At the LDA level, Zr$_5$In$_2$Sn (I4/mcm, No. 140) shows an average DOS within approximately ±0.4 eV of the Fermi level of 1.174 states/eV per atom. According to rMS-RPBEl, a (100)-oriented surface of CaAu$_2$In$_2$ (I4/mmm, No. 139) (6.5 Å thin film) has an E$_{vac}$ − E$_F$ of 3.6 eV. According to DD-RSH-CAM, P incorporated on the S sublattice (site 2 of 3) in Cd$_3$HgS$_3$Te (Pmm2, No. 25) (substitution level 1/12) has a calculated electronic gap between occupied and empty levels of 0.000 eV. According to HSE06, the (10-10) surface of In2AlPAs2 (P-3m1) (10.0 Å film) (remark: doubtful: it includes the strain energy of another functional's geometry) has a specific surface energy of 0.5 J/m². According to SevenNet-0+D3(BJ) (machine-learned potential), an atomically thin sheet of Sn$_3$ZnO$_4$ (Amm2, No. 38) (2L) has a cleavage energy E$_{cl}$ of 0.4 J/m². At the r2SCAN level, a (100)-oriented surface of MoP$_2$ (Cmc2$_1$, No. 36) (9.4 Å thin film) shows an E$_{vac}$ − E$_F$ of 4.3 eV. At the SevenNet-0 (machine-learned potential) level, Zr$_2$TaGe$_2$ (P4/mbm, No. 127) shows an average volume per atom of 19 Å^3/atom. According to r2SCAN, the (001) surface of Hf2NbC3 (I4/mmm) (13.6 Å film) has an average nearest-neighbor distance ⟨d$_{NN}$⟩ of 2.219 angstrom, a film thickness (nucleus to nucleus) of 11.33 angstrom and a shortest interatomic contact of 2.172 angstrom.